Simulation summary

When a substrate-free HfO2 film with a thickness of 6 cation layers, cut parallel to the (001) plane of the polar Pca21 crystal (polar axis c, with 1 × (Cl⁻ added on the positive face and H⁺ added on the negative face) per 26 Å² cell) is calculated with HSE06 on r²SCAN+rVV10 geometries (remark: not checked against measurements; sensitive to the arrangement of H), the difference in vacuum energy level, positively poled face minus negatively poled face is 0.45 eV.
When a free-standing (001) film of 4 cation layers cut from polar orthorhombic (Pca21) ZrO2 (polar axis c, with 1 × (OH⁻ added on the positive face and H⁺ added on the negative face) per 27 Å² cell) is calculated with r²SCAN on r²SCAN+rVV10 geometries (remark: not checked against measurements; sensitive to the arrangement of H), the difference in vacuum energy level, positively poled face minus negatively poled face is -0.07 eV.